Formula, Symmetry, System, Method, Remark, Result
TiN(100) (bare) versus OH-terminated a-SiO2 at 4.1 per nm², -, "initial uptake of trimethylaluminium with no inhibitor, precursor at 10 Pa", transition-state theory on rev-vdW-DF2//r²SCAN+rVV10 (no better than guessing on published processes), "this method missed its lab check on sticking probabilities; first steps on ideal surfaces, not a film's selectivity; one patch of a glass that a learned potential made; the limits are for a further step that takes 1 s or no time; the slab has a lower form; this approach missed its lab check on selectivity; uptake on TiN(100) may be too high", "lower limit of log10 of the uptake rate on TiN(100) over that on SiO2 at 250 °C -7.1; lower limit of log10 of the uptake rate on TiN(100) over that on SiO2 at 350 °C -7.0; upper estimate of the log10 relative uptake rate, TiN (100) versus SiO2, at 250 °C 0.0; upper estimate of the log10 relative uptake rate, TiN (100) versus SiO2, at 350 °C -3.8"
amorphous InGaO_x (In/Ga = 1/1), -, "In atom (neighbours O at 2.05, 2.05, 2.10, 2.19 and 2.58 Å; nearest metal Ga at 3.18 Å; 4.23 Å from the defect) at an O vacancy (charge +1; the missing O was bonded to 3 In and 1 Ga; nearest metals In at 1.9 Å, In at 2.1 Å, Ga at 2.4 Å, In at 2.6 Å and In at 3.8 Å)", LAK on r²SCAN geometries, a learned potential made the glass; this form is never the stable one in HSE06, local s spin magnetization inside the PAW sphere 0.003 electrons; spin-up minus spin-down p occupancy of the atom's PAW sphere 0.004 electrons; nd↑ − nd↓ in the atom's PAW sphere 0.001 electrons
H_i in low-density a-InGaZnO4 (ρ = 5.53 g/cm³), -, mean over sites, DD-PBE0, "a learned potential made the glass; not checked against measurements; leaves out levels buried in the valence band, so may be too shallow; some of its traps are shallow in r2SCAN, and may ionise in a larger cell", "filled Kohn-Sham defect level relative to the conduction band minimum (charge -1, as a hydroxyl beside two trapped electrons) -1.97 eV"
fluorine-doped silicate glass (SiOF) with 7 at% F (Si36F8O68 supercell), -, "one Ne atom, at one cell's bottleneck, centred 2.44 Å from the nearest atom of the undisturbed glass, closest contact Ne to F 2.61 Å", rev-vdW-DF2 on r²SCAN+rVV10 geometries, "not checked against measurements; the glass is a bond-switching model; the top is approximate, as no saddle converged", "activation energy for permeation, from the gas phase to the top of the easiest path through the glass 0.10 eV; migration energy Em (deepest site to the peak of the lowest-barrier path across the glass) 0.20 eV"
"initially bare Cu(111), after adding 9.1 Cl per nm²", -, "one impact of a neutral 25 eV Ar atom, incident along the normal, aimed at a point 0.1 Å from the middle of the widest gap between the top atoms, on a line that passes 0.09 Å from Cu 0.5 Å below the top and 1.39 Å from Cu 2.5 Å below the top, slab at 0 K", r²SCAN molecular dynamics, "not checked against measurements; one trajectory, not a mean", final count N_broken of broken slab bonds 0.00
"a single Bi adatom on bare θ-TaN(0001), ending in Ta", -, -, r²SCAN+rVV10, this method missed its lab check on metal adatoms; the program warned about an electronic state; the slab's magnetism may be an artefact, adsorption energy relative to the free atom (negative = bound) -4.677 eV
wurtzite GaN co-doped with Zn (16.7% of cation sites) and Ti (16.7% of cation sites), -, "(0001) film at 0% biaxial strain, one quasi-random Ga32Zn8Ti8N48 cell, single domain", r²SCAN+rVV10, not checked against measurements, "piezoelectric constant e33 0.97 C/m²; piezoelectric constant e31 -0.42 C/m²; piezoelectric constant e15 -0.23 C/m²; clamped-film piezoelectric coefficient e31,f -0.76 C/m²"
[Ce(HO2)2(OH)(H2O)4] (solvent: water), -, "roughly square antiprismatic, doublet, ligand bound by 2 O and 1 OH, protonated at O and coordinated O; ligand, in any protonation state: peroxide", B3LYP-D4/C-PCM with no outer waters, -, maximum harmonic frequency ω_max 3847 cm⁻¹
methylated amorphous SiO2 with 2.8 Si-CH3/nm² and 1.4 OH/nm² (model of SiOCH), -, "reaction O-H* + HfCp(NMe2)3 → O-Hf(C5H5)(NMe2)2* + HNMe2 (HfCp(NMe2)3 = (cyclopentadienyl)tris(dimethylamido)hafnium), 1.45 nm² cell", r²SCAN+rVV10, one patch of a glass that a learned potential made; the slab may have a lower form, "r(Hf–O) for the bond formed, product structure 1.99 Å"
GaN, P63mc, "wurtzite structure, in compression along [2-1-10], other stresses relaxed", DFT-r2SCAN, -, strain perpendicular to both the compression axis and [0001] at 0.8% axial shortening 0.3 %; strain perpendicular to both the compression axis and [0001] at 2% axial shortening 0.6 %; strain perpendicular to both the compression axis and [0001] at 4% axial shortening 1.2 %; strain perpendicular to both the compression axis and [0001] at 6% axial shortening 1.9 %; strain perpendicular to both the compression axis and [0001] at 8% axial shortening 2.5 %; strain perpendicular to both the compression axis and [0001] at 10% axial shortening 3.1 %
the aqueous equilibrium [Ru(H2O)6]²⁺ + C3H3N2⁻ ⇌ [Ru(C3H4N2)(OH)(H2O)4]⁺ + H2O, -, "ligand, in any protonation state: pyrazole", r²SCAN-D4/SMD//B3LYP-D4 with no outer waters, the same calculation in ωB97M-V/SMD missed its lab check; the method's mean absolute error on like measurements is 8.8 log units, log10 of the complex formation constant at 25 °C 22.6
the aqueous cleavage of the Si-O bond of Si(OH)3-OPO(OH)2 (a cluster model of phosphosilicate glass) by F⁻, -, "3 further explicit waters, etchant at 1 mol/L, associative path", DLPNO-CCSD(T)/CBS//B3LYP-D4 plus ωB97M-V/SMD solvation, this method missed its lab check, Gibbs free energy barrier at 25 °C (largest rise from the reactants or any preceding minimum) 32.6 kJ/mol; per-bond log10 TST rate (rate in s⁻¹) for 1 M etchant at T = 25 °C 7.1
"wz-GaN with Si and compensating vacancies on 18.8% and 6.25% of the cation lattice sites, respectively", -, "stress-free, one quasi-random Ga36Si9N48 cell", r²SCAN+rVV10, -, ρ 5.500 g/cc; effective IR-active phonon frequency for E ⊥ c 573 cm⁻¹; c-axis effective polar phonon wavenumber 541 cm⁻¹
Σ53 (720)[001] symmetric tilt grain boundary in fcc Al, -, -, DFT-PBEsol, not checked against measurements; the work of separation may be too high, separation energy 1.79 J m-2
wet-etch step in which aqueous HF2⁻ cleaves SiF3-H at the Si-H bond, -, "3 further explicit waters, etchant at 1 mol/L, associative path", ωB97M-V/SMD//B3LYP-D4, "this method missed its lab check; no saddle was found, so a constrained structure stands in for it; in ωB97M-V/SMD it lies below a neighboring minimum, so is no barrier from that side", ΔG of TS1 for Si-F bond formation at 25 °C with respect to the separate reactants 28.6 kJ/mol
dissociation of OsBr4 into OsBr3 and Br in the gas phase, -, -, r²SCAN-D4//ωB97X-D3(BJ), not checked against measurements; a ground state's spin is unsure, bond dissociation energy at 0 K 2.75 eV
amorphous form of In2O3, -, "O atom (bonded to 3 In at 2.06 to 2.10 Å), defect-free, quenched sample 3", HSE06 on r²SCAN geometries, such values missed their lab check; a learned potential made the glass, ¹⁷O quadrupole coupling constant (C_Q) 4.34 MHz
amorphous In-Ga-Zn oxide (In:Ga:Zn = 1:2:1), -, "O atom (bonded to 2 In and 1 Ga at 1.94 to 2.14 Å), defect-free, quenched sample 3", r²SCAN with semicore states, such values missed their lab check; a learned potential made the glass, ¹⁷O quadrupole coupling constant (C_Q) 3.00 MHz
"HCl on hydroxylated m-ZrO2 (-111) with 2.3 on-top OH, 2.3 bridging OH and 2.3 co-adsorbed H2O molecules per nm²", -, "coverage 0.75 per nm², intact", r²SCAN+rVV10, "at best metastable, as a reacted form is lower in r2SCAN+rVV10", net Bader charge of the adsorbate -0.04 e; adsorption-induced vacuum level shift 0.16 eV
amorphous form of Ga2O3, -, "Ga atom (bonded to 4 O; 3.40 Å from the defect) at interstitial H (charge -1; as H on metal; nearest metals Ga at 1.5 Å, Ga at 2.3 Å, Ga at 3.0 Å, Ga at 3.4 Å and Ga at 3.5 Å)", LAK on r²SCAN geometries, "such values missed their lab check; a learned potential made the glass; usually not the lowest form at this charge; includes a lasting rearrangement of the glass; the sign means little, as η is near 1", ⁷¹Ga quadrupolar coupling constant C_Q 8.8 MHz
gaseous Ta(SiMe3)Cl4, -, name: tetrachloro(trimethylsilyl)tantalum, binary-encounter-Bethe (BEB) theory on Hartree-Fock orbitals with an ωB97M-V threshold, not checked against measurements; Hartree-Fock's electronic state may differ from DFT's, total electron impact ionisation cross-section at 10 eV 0.185 Å²; total electron impact ionisation cross-section at 12 eV 0.557 Å²; total electron impact ionisation cross-section at 15 eV 2.80 Å²; total electron impact ionisation cross-section at 20 eV 9.56 Å²; total electron impact ionisation cross-section at 30 eV 18.7 Å²; total electron impact ionisation cross-section at 50 eV 26.0 Å²
amorphous TiO2 with 4.1 OH per nm², -, "reaction O-H* + Hf(NMe2)4 → O-Hf(NMe2)3* + HNMe2 (Hf(NMe2)4 = tetrakis(dimethylamido)hafnium) at a full inhibitor layer of aniline (bound by aniline + OH* → C6H6N* + H2O; 2.7 per nm²), less one molecule per cell,, 1.46 nm² cell", r²SCAN+rVV10, not checked against measurements; one patch of a glass that a learned potential made; the separated products may be too high, E(separated products) − E(separated reactants) -1.90 eV
amorphous GaZnO_x (Ga/Zn = 5/1), -, "Ga atom (neighbours O at 1.83, 1.84 and 1.85 Å; H at 1.86 Å; nearest metal Ga at 2.92 Å; 1.81 Å from the defect) at an O vacancy holding one H (charge 0; as H on metal; the missing O was bonded to 3 Ga; nearest metals Ga at 1.8 Å, Ga at 1.9 Å, Ga at 2.3 Å, Ga at 2.9 Å and Ga at 3.3 Å)", HSE06 on r²SCAN geometries, a learned potential made the glass; this form is never the stable one in HSE06, local s spin magnetization inside the PAW sphere 0.033 electrons; spin-up minus spin-down p occupancy of the atom's PAW sphere 0.056 electrons; nd↑ − nd↓ in the atom's PAW sphere 0.018 electrons
gas-phase reaction MoO2(acac)2 → MoO2(CH3C(O)CHC(CH2)O) + Hacac, -, "Hacac: acetylacetone (enol), acac: acetylacetonate", r²SCAN+rVV10//PBE0-D3(BJ), not checked against measurements, molar reaction enthalpy at 298 K 200.3 kJ/mol
unimolecular decomposition of the isolated GeF(OH)2 cation to GeF(OH) + OH⁺, -, -, ωB97M-V//ωB97X-D3(BJ), not checked against measurements, E_diss at 0 K 6.44 eV
amorphous In-Ga-Zn oxide (In:Ga:Zn = 5:1:6), -, nearest metal to an H on metal at interstitial H (charge -1), LAK on r²SCAN geometries, "such values missed their lab check, which had only other elements; a learned potential made the glass; some sites include a lasting rearrangement of the glass; most sites probably have a lower form", mean abs(C_Q) of ¹¹⁵In over 6 sites where the atom is In 198 MHz; lower end of the range of ¹¹⁵In C_Q magnitudes at 6 indium sites 165 MHz; largest absolute ¹¹⁵In quadrupole coupling constant C_Q among 6 sites where the atom is In 252 MHz; spread (1 s.d.) in the absolute value of the nuclear quadrupole coupling constant C_Q of ¹¹⁵In among 6 sites where the atom is indium 37 MHz
bare Ru(0001), -, "reaction CoCp(CO)2 → Co(C5H5)(CO)* + CO* (CoCp(CO)2 = dicarbonyl(cyclopentadienyl)cobalt) at a full inhibitor layer of (dimethylamino)trimethylsilane (bound by SiMe3(NMe2) → SiC5H14N* + ½ H2; 1.9 per nm²), less one molecule per cell,, 1.57 nm² cell, gas at 10 Pa", transition-state theory on r²SCAN+rVV10, not checked against measurements; with estimated vibrations, "log10 of the net rate per site in s⁻¹ at 150 °C, for this reaction in the absence of competing ones 4.3; log10 of the net rate per site in s⁻¹ at 250 °C, for this reaction in the absence of competing ones 4.2; log10 of the net rate per site in s⁻¹ at 350 °C, for this reaction in the absence of competing ones 4.2"
NiSi, Pnma, "Co migration by the vacancy mechanism, on Ni's site, paired with a vacancy of Ni, axes b < a < c", DFT-r2SCAN, not checked against measurements; activation energies built on it missed their lab check, "migration energy along [010] 2.71 eV; upper limit on the migration energy for diffusion in all three dimensions 3.01 eV; highest saddle-point energy for solute jumps, relative to the most stable solute–vacancy pair 2.71 eV"
acid hydrolysis of the Si–N bond in the silicon nitride cluster model Si(NHSiH3)2(NH2)-NHSiH3 by H3O⁺ in aqueous solution, -, "3 further explicit waters, etchant at 1 mol/L, associative path", LC-ωPBE-D3(BJ)/SMD//B3LYP-D4, this method missed its lab check, "ΔG(separated reactants → reactant complex) at 25 °C -14.4 kJ/mol; relative free energy ΔG of the adduct IM1 at 25 °C (separated reactants taken as zero) -2.5 kJ/mol; Gibbs free energy of the second intermediate (adduct) relative to the separated reactants at 25 °C 16.2 kJ/mol; Gibbs free energy of TS3 (H transfer) relative to the separated reactants at 25 °C 13.4 kJ/mol; free energy of adduct intermediate IM3 with respect to the isolated reactants at 25 °C -26.4 kJ/mol; ΔG(TS4) vs. separated reactants (Si–N cleavage, 25 °C) -15.5 kJ/mol"
the reaction CH3CH2CH* → CH3CH2C* + H* on Co/Si-terminated CoSi(100), -, -, rev-vdW-DF2, -, "carbon-hydrogen distance in the activated complex (bond being broken) 1.63 Å; rigid-slab imaginary frequency at the first-order saddle point, given as a positive number 598 cm⁻¹; net adsorbate charge at the transition state from Bader analysis -0.96 e; zero-point energy correction to the forward activation energy -0.13 eV"
amorphous InGaO_x (In/Ga = 1/2), -, "O atom (bonded to 2 In and 1 Ga at 1.86 to 2.18 Å), defect-free, quenched sample 2", DFT-r2SCAN, such values missed their lab check; a learned potential made the glass, ¹⁷O quadrupole coupling constant (C_Q) 5.33 MHz; asymmetry ηQ of the quadrupole coupling tensor 0.47
the gas-phase dissociative electron attachment e⁻ + CrO2I2 → CrO2I + I⁻, -, -, B2GP-PLYP-D3(BJ)//ωB97X-D3(BJ), not checked against measurements; the double hybrid and the other functionals disagree; spin-contaminated, thermochemical threshold Eth(0 K) 2.45 eV